At the r2SCAN+rVV10 level, tetragonal ZrO2 in P42/nmc with Al at 6.25% of the cation sites, compensating O vacancies at 1.56% and non-compensating O vacancies at 3.12% of the O sites (zero pressure, one Zr30Al2O61 SQS) (remark: this method missed its lab check) shows an E − E_Pca2_1 of 11.8 meV per formula unit.